compound  space group  case  theory  remark  total magnetic moment per atom [Bohr magnetons per atom]
MnCo2Ga3  #123  -  GGA-PBEsol  -  0.4
MnZn  P4/mmm  on the lattice of MnAl  r²SCAN-L  -  1.5
LiGaMn2O6  #146  ferromagnetic order  PBEsol+SOC  -  0.6
Co2Al5  R-3m  spins ferromagnetic  r²SCAN  -  0.2
Fe4CoPd2Ni  #123  -  OFR2  -  1.7
Fe6Al2SnPb3  #44  at 9 gigapascals  GGA-PBEsol  -  0.8
Ti5Co3  #123  -  LDA  doubtful: the result may owe much to the strain of another method's geometry  0.0
FeS2I  #12  (001) in-plane biaxial strain of +1.5%  HSE  -  0.0
C4H12Cl2CoN20  #104  at 16 gigapascals  r²SCAN+rVV10  -  0.0
UFeGa5  #139  -  PBEsol+SOC  doubtful: the cells may differ in a second way, such as a distortion that only some of them made, so their differences needn't come from the stated change  0.0
BaVAs2O8  #12  +1% (001) biaxial strain, out-of-plane dimension fixed  GGA-PBEsol  -  0.1
SrCuCrS3  #11  AFM ↑↓↑↓  LDA  -  0.0
TaTiCo2  #47  Pmmm ordering  GGA-PBEsol  doubtful  0.2
PtNi7  #187  -  r²SCAN  -  0.7
V2Pd3Pt3  #69  -  GGA-PBEsol  -  0.3
CaMn2Sb2  #164  -  LDA  not the ground state  1.1